Computed values

SrSeO4 (I41/a), -0.75% biaxial strain in the (001) plane
functional: B1WC
calculated direct band gap: 5.616 eV

LaCuHfS4 (Imma)
functional: PET-OMAD-S (machine-learned potential)
volume: 22 Å^3/atom

C3Si2Zr (Imm2, No. 44), ε = +3% along [010], all other strain components zero
functional: vdW-DF
strain energy: 10.71 meV/atom
uniaxial stress (tension positive): 8.726 GPa

Hf3Mg3Ni5Pd (Cmm2, No. 35)
functional: SOGGA
E_f: -0.4 eV atom⁻¹